With r2SCAN+rVV10, we obtain for Y2CBr2 (P-3m1) a density-of-states mass of the electrons of 1.63 mₑ, an electron mass in the lightest direction of 0.38 mₑ, an electron mass in the heaviest direction of 2.49 mₑ, an electrons' distance to the next band at their edge of 3.42 eV, a density-of-states mass of the holes of 5.56 mₑ and a hole mass in the lightest direction of 1.42 mₑ. Calculations on CaLu2S4 (C2/m) with DFT (r2SCAN) yield a density-of-states mass of the electrons of 0.92 mₑ, an electron mass in the lightest direction of 0.33 mₑ, an electron mass in the heaviest direction of 2.44 mₑ, an electrons' distance to the next band at their edge of 1.78 eV, a density-of-states mass of the holes of 1.57 mₑ and a hole mass in the lightest direction of 0.67 mₑ.